Simulation summary

Crystal & Space group & Theory & Result \\
\hline
CuNi2GeO6 & R3, #146 & r2SCAN+U & shortest Ge–O bond length 1.85 Å; shortest Cu–O bond length 1.95 Å; shortest Ni–O bond length 1.95 Å \\
K2Sc2NpSe6 & C2/m, #12 & r2SCAN+rVV10 & shortest Sc–Se bond length 2.73 Å; shortest Np–Se bond length 2.81 Å; shortest K–Se bond length 3.24 Å \\
Rb6HgS4 & P63mc, #186 & r2SCAN+rVV10 & shortest Hg–S bond length 2.62 Å; shortest Rb–S bond length 3.24 Å \\
RbLa2AgS4 & Cmcm & r2SCAN+rVV10 & shortest Ag–S bond length 2.53 Å; shortest La–S bond length 2.87 Å; shortest Rb–S bond length 3.26 Å \\
BaWN3 & P2, #3 & r2SCAN & minimum N–N interatomic distance 1.33 Å; shortest W–N bond length 1.77 Å; shortest Ba–N bond length 2.69 Å \\
La3InAl8 & R3m, #160 & r2SCAN & minimum Al–Al interatomic distance 2.81 Å; shortest La–Al bond length 3.27 Å; shortest In–Al bond length 3.31 Å \\
Ca2Pd3ZnSi4 & P-4m2, #115 & r2SCAN & shortest Pd–Si bond length 2.42 Å; shortest Zn–Si bond length 2.49 Å; shortest Ca–Si bond length 3.15 Å \\
Au4InP10 & R3m, #160 & r2SCAN & minimum P–P interatomic distance 2.18 Å; shortest Au–P bond length 2.38 Å; shortest In–P bond length 2.65 Å \\